| Formula | Symmetry | Functional | Theoretical least direct gap by G0W0 with spin-orbit coupling [eV] | Theoretical excess of the least direct gap over the band gap by G0W0 with spin-orbit coupling [eV] |
|---|---|---|---|---|
| Ag2 Si1 Te4 Zn1 | I-4 | G0W0@r²SCAN (with r²SCAN's spin-orbit coupling added) | 1.51 | 0.00 |
| Ga1 Lu1 O3 | P6_3cm | G0W0@r²SCAN (with r²SCAN's spin-orbit coupling added) | 5.02 | 0.00 |